- In3P2As (No. 156): r2SCAN meta-GGA minimum optical phonon frequency ω_min at the Γ point (imaginary modes negative) 44.73 1/cm
- ordered W0.5Mo0.5 (No. 65), (001) in-plane biaxial strain of -3.6%: MACE-MPA-0 (machine-learned potential) minimum optical phonon frequency ω_min at the Γ point (imaginary modes negative) 156.8 1/cm
- Co2ZrSi2 (No. 139): r2SCAN meta-GGA minimum optical phonon frequency ω_min at the Γ point (imaginary modes negative) 171.1 1/cm
- InGaTe2, sheet: PET-OMat-S (machine-learned potential) minimum optical phonon frequency ω_min at the Γ point (imaginary modes negative) 37.25 1/cm
- YAl2Si2 (No. 164), under 2 GPa pressure: DFT (PBEsol) minimum optical phonon frequency ω_min at the Γ point (imaginary modes negative) 155.8 1/cm
- Sb2Te3 (R-3m): PET-OMat-S+D3(BJ) (machine-learned potential) minimum optical phonon frequency ω_min at the Γ point (imaginary modes negative) 49.89 1/cm
- ordered In0.75Ga0.25Se0.75S0.25 (No. 156), (0001) in-plane biaxial strain of -1.5%: PBE+D3(BJ) minimum optical phonon frequency ω_min at the Γ point (imaginary modes negative) 18.71 1/cm
- GaAlCO (No. 156), under uniaxial strain of +3.6% in the [0001] direction, other dimensions fixed: MACE-MPA-0 (machine-learned potential) (remark: doubtful: it relaxed to a cell whose proportions differ from the given one's by over 8%) minimum optical phonon frequency ω_min at the Γ point (imaginary modes negative) 122.8 1/cm
- ordered Ba0.5Sr0.5ZrO3 (No. 38): MACE-MPA-0 (machine-learned potential) minimum optical phonon frequency ω_min at the Γ point (imaginary modes negative) -38.91 1/cm
- CoPtSi2 (No. 123): PET-OMat-S (machine-learned potential) (remark: doubtful: it relaxed to a cell whose proportions differ from the given one's by over 8%) minimum optical phonon frequency ω_min at the Γ point (imaginary modes negative) 45.16 1/cm
- ordered Hg0.5Zn0.5S0.5Se0.5 (No. 160), under uniaxial strain of -3.6% in the [0001] direction, other dimensions fixed: DFT (PBEsol) minimum optical phonon frequency ω_min at the Γ point (imaginary modes negative) 19.72 1/cm
- Ta2NbP3 (No. 156): PET-OMat-S (machine-learned potential) (remark: doubtful: it relaxed to a cell whose proportions differ from the given one's by over 8%) minimum optical phonon frequency ω_min at the Γ point (imaginary modes negative) -68.49 1/cm
- NaZnAs (No. 129), (001) in-plane biaxial strain of +1.5%: DFT-LDA minimum optical phonon frequency ω_min at the Γ point (imaginary modes negative) 66.88 1/cm
- IrCuAl4 (No. 123): PET-OMAD-S (machine-learned potential) minimum optical phonon frequency ω_min at the Γ point (imaginary modes negative) 105.5 1/cm
- Li3In (I4/mmm), on the lattice of Li3Al: DFT (PBEsol) minimum optical phonon frequency ω_min at the Γ point (imaginary modes negative) 160.8 1/cm
- ordered AlSe0.5S0.5 (No. 156), (0001) in-plane biaxial strain of +1.6%: PBE+D3(BJ) minimum optical phonon frequency ω_min at the Γ point (imaginary modes negative) 25.42 1/cm
- ordered Cd0.5Hg0.5Se0.5Te0.5 (No. 156), -0.5% strain applied along the [0001] axis: PET-OMAD-S (machine-learned potential) minimum optical phonon frequency ω_min at the Γ point (imaginary modes negative) 19.22 1/cm
- ordered Hg0.5Zn0.5Se (No. 156), under +1.5% shear between [11-20] and [1-100]: Stillinger-Weber (force field) minimum optical phonon frequency ω_min at the Γ point (imaginary modes negative) 56.14 1/cm
- RuCo3GeSi3 (No. 146): PET-OMat-S (machine-learned potential) minimum optical phonon frequency ω_min at the Γ point (imaginary modes negative) 144.2 1/cm
- layered hexagonal AlN (P63/mmc), +0.75% biaxial strain in the (10-10) plane: DFT (PBE) minimum optical phonon frequency ω_min at the Γ point (imaginary modes negative) 147.8 1/cm, average high-frequency dielectric constant 4.698, static refractive index n(0) averaged over directions 2.167; vs measured: unstrained AlN (P63mc): electronic permittivity = 4.6, refractive index = 2.11 (at 1550 nm, 300 K)
- Ba2ZrNbO6 (No. 123): SevenNet-0 (machine-learned potential) minimum optical phonon frequency ω_min at the Γ point (imaginary modes negative) 72.65 1/cm
- MgAl2ZrO6 (No. 123): DFT (PBEsol) minimum optical phonon frequency ω_min at the Γ point (imaginary modes negative) -235.5 1/cm
- KBaTi2O6 (No. 123): SevenNet-0 (machine-learned potential) minimum optical phonon frequency ω_min at the Γ point (imaginary modes negative) -214.3 1/cm
- ilmenite-type ZnSnO3 (R-3), +0.5% biaxial strain in the (0001) plane: DFT (PBEsol) minimum optical phonon frequency ω_min at the Γ point (imaginary modes negative) 113.5 1/cm
- Ag5AsS4 (No. 36): MACE-MPA-0 (machine-learned potential) minimum optical phonon frequency ω_min at the Γ point (imaginary modes negative) 14.49 1/cm
- L10 NiCu, (001) in-plane biaxial strain of -0.8%: PET-OMat-S (machine-learned potential) minimum optical phonon frequency ω_min at the Γ point (imaginary modes negative) 195.7 1/cm
- BiSbSe3 (No. 160): DFT-LDA minimum optical phonon frequency ω_min at the Γ point (imaginary modes negative) 51.70 1/cm
- NbFeSb half-Heusler: DFT (PBEsol) minimum optical phonon frequency ω_min at the Γ point (imaginary modes negative) 211.4 1/cm, birefringence (n_e − n_o) 0.000
- Mn5HgTe6 (No. 156): MACE-MPA-0 (machine-learned potential) minimum optical phonon frequency ω_min at the Γ point (imaginary modes negative) 18.31 1/cm
- PbSe, ultrathin sheet: PET-OMat-S (machine-learned potential) minimum optical phonon frequency ω_min at the Γ point (imaginary modes negative) 29.98 1/cm
- InGa3S4 (P3m1): PET-MAD-S 1.6+D3(BJ) (machine-learned potential) minimum optical phonon frequency ω_min at the Γ point (imaginary modes negative) 23.43 1/cm
- ordered GaP0.5As0.5 (No. 160), in the unit cell of In2PAs: DFT (PBE) minimum optical phonon frequency ω_min at the Γ point (imaginary modes negative) 73.25 1/cm